beta-Zn2P2O7 was studied in PBEsol, where its calculated VBM–CBM gap equals 3.78 eV.

Within r2SCAN, Ga2NSb (No. 8) is found to have a min. optical phonon freq. at Γ (imag. as negative) of 53.77 cm^-1.

InVO4 (No. 63) was studied in HSE06, where its calculated VBM–CBM gap equals 4.83 eV.

Within r2SCAN, HfZr3Au2 (No. 99) is found to have a calculated VBM–CBM gap of 0.00 eV.

Within PBEsol, Ga3BN2P2 (No. 115) is found to have a calculated VBM–CBM gap of 0.20 eV.

ZrSn2 (No. 70) was studied in r2SCAN, where its heat of formation equals -0.44 eV/atom.

BaRu2P2 (No. 69) was studied in r2SCAN, where its unit cell dimension a equals 5.707 Å, its b-axis lattice constant equals 5.709 Å, its unit cell dimension c equals 12.24 Å, its calculated density equals 6.688 g/cc, its average nearest-neighbor distance ⟨dNN⟩ equals 2.539 Å and its average distance between Ba and its 22 nearest neighbours equals 3.700 Å.

Within HISS, PtNO2F6 (Cmmm) (at 1 GPa) is found to have a total magnetic moment per atom of 0.10 Bohr magnetons per atom.

Within PBEsol, Li4HgN2 (R-3m) is found to have a C13 of 29.63 GPa, a C33 of 234.8 GPa, a C44 of 37.01 GPa, a polycrystalline Poisson's ratio ν (Hill average) of 0.227, a vL (polycrystal) of 4.827 km s⁻¹ and a polycrystalline transverse sound velocity of 2.871 km s⁻¹.

Within PBEsol+DMFT, FeRu3Pt8 (No. 12) (remark: not the ground state) is found to have a largest long-lived d-shell local moment in the paramagnetic state of 2.874 μB and a largest equal-time local magnetic moment of any d shell of 3.052 μB.

CsAgTe (No. 187) was studied in PET-OMAD-S (machine-learned potential), where its atomic volume equals 36.2 A^3/atom.

CsPbO6I (No. 149) (at 20 GPa) was studied in r2SCAN, where its ΔV/V equals -26.98 %.

Cs4Au2PAs (No. 38) was studied in PBEsol, where its atomic volume equals 34.2 A^3/atom.

In2B4As3Sb3 (No. 156) was studied in PET-OMAD-S (machine-learned potential), where its min. optical phonon freq. at Γ (imag. as negative) equals 21.44 cm^-1.

Ta4Mo (No. 166) was studied in EAM (force field), where its atomic volume equals 17.5 A^3/atom.

CdIn4P4Se (R3m) was studied in PET-OMAD-S (machine-learned potential) (remark: without LO-TO splitting), where its highest-frequency Γ mode without LO–TO splitting equals 323 cm^-1.